Simulation summary

Q: What does PET-OMAD-S (machine-learned potential) give for orthorhombic Li$_{2}$CaGeSe$_{2}$S$_{2}$ [Fmm2, #42]?
A: The bulk modulus is 36 GPa.

Task: estimate the PET-OMat-S (machine-learned potential) result for InB5P4As2 [P3m1] (remark: doubtful: the cell is unstable against strain in DFT).
Answer: bulk modulus 83 GPa

Q: What does MACE-MPA-0 (machine-learned potential) give for tetragonal ZrPtAg [I4mm, #107]?
A: The bulk modulus is 143 GPa.

Task: estimate the DFT (PBEsol) result for hexagonal BaPdO$_{3}$ [P6$_{3}$mc, #186].
Answer: bulk modulus 69 GPa

Task: estimate the MACE-MPA-0 (machine-learned potential) result for monoclinic ordered Hg$_{0.75}$Zn$_{0.25}$Se$_{0.25}$Te$_{0.75}$ [Pm, #6].
Answer: bulk modulus 37 GPa

Task: estimate the DFT (PBEsol) result for trigonal TaSi$_{2}$C$_{3}$ [P3m1, #156].
Answer: bulk modulus 214 GPa

Task: estimate the DFT (PBEsol) result for monoclinic InAl$_{3}$N$_{3}$P [Pm, #6].
Answer: bulk modulus 141 GPa

Q: What does BEEF-vdW give for HfTi2GaB [P4/mmm]?
A: The bulk modulus is 128 GPa.

Q: What does HISS give for CdRhNiPb [F-43m]?
A: The bulk modulus is 144 GPa.

Task: estimate the DFT (PBEsol) result for monoclinic In$_{6}$SbPTe$_{4}$ [C2/m, #12].
Answer: bulk modulus 54 GPa

Q: What does DFT (PBEsol) give for trigonal LaAuMgSb$_{2}$ [P3m1, #156]?
A: The bulk modulus is 53 GPa.

Q: What does DFT (PBEsol) give for cubic HfTiMoNi [F-43m, #216]?
A: The bulk modulus is 175 GPa.

Task: estimate the vdW-DF2 result for monoclinic ordered Sn$_{2}$Te$_{2}$Se$_{0.5}$S$_{0.5}$ [P2/m, #10] (remark: doubtful: this method may have relaxed the cell to another structure than the given one).
Answer: bulk modulus 26 GPa

Task: estimate the SevenNet-0 (machine-learned potential) result for orthorhombic La$_{2}$Ni$_{8}$AlSi [Immm, #71].
Answer: bulk modulus 126 GPa

Task: estimate the PET-OMat-S (machine-learned potential) result for tetragonal ScTiNi$_{4}$Al$_{2}$ [P4/mmm, #123].
Answer: bulk modulus 147 GPa

Task: estimate the PET-OMat-S (machine-learned potential) result for LaAuS2 [P21/m].
Answer: bulk modulus 44 GPa

Task: estimate the DFT (PBEsol) result for hexagonal Nb$_{2}$P$_{3}$ [P-6m2, #187].
Answer: bulk modulus 156 GPa

Q: What does HISS+SOC give for LaThN2I [P21/m]?
A: The bulk modulus is 50 GPa.

Task: estimate the DFT (PBEsol) result for YScZnNi [F-43m].
Answer: bulk modulus 88 GPa

Task: estimate the DFT (PBEsol) result for trigonal RbSnInBr$_{6}$ [P312, #149].
Answer: bulk modulus 11 GPa

Task: estimate the hybrid DFT (HSE06) result for InGa3P2Bi2 [Amm2].
Answer: bulk modulus 56 GPa

Q: What does SevenNet-l3i5 (machine-learned potential) give for orthorhombic Ti$_{3}$MoSi$_{2}$ [Cmmm, #65]?
A: The bulk modulus is 139 GPa.

Task: estimate the DFT (r2SCAN) result for cubic BaSrAuBi [F-43m, #216].
Answer: bulk modulus 35 GPa

Q: What does DFT (PBEsol) give for monoclinic SrNa$_{2}$SiS$_{3}$Se [Cm, #8]?
A: The bulk modulus is 28 GPa.

Task: estimate the DFT (PBEsol) result for trigonal In$_{3}$AsSb$_{2}$ [P3m1, #156].
Answer: bulk modulus 46 GPa

Q: What does PET-OMat-S (machine-learned potential) give for hexagonal CaZrB$_{4}$ [P6/mmm, #191]?
A: The bulk modulus is 166 GPa.

Task: estimate the DFT (PBEsol) result for orthorhombic Ta$_{2}$Zr$_{3}$ [Fmmm, #69].
Answer: bulk modulus 119 GPa

Q: What does DFT (PBEsol) give for ZrHfNb2N4 [P3m1]?
A: The bulk modulus is 302 GPa.

Task: estimate the DFT (PBEsol) result for rhombohedral Mg$_{2}$RuGa$_{3}$ [R-3m, #166].
Answer: bulk modulus 103 GPa

Task: estimate the DFT (PBEsol) result for tetragonal In$_{2}$BC$_{2}$ [I4/mmm, #139].
Answer: bulk modulus 113 GPa

Q: What does DFT (PBEsol) give for hexagonal WNbCSn [P-6m2, #187]?
A: The bulk modulus is 192 GPa.

Q: What does DFT (PBEsol) give for Cd2Be4S3Se3 [P3m1]?
A: The bulk modulus is 72 GPa.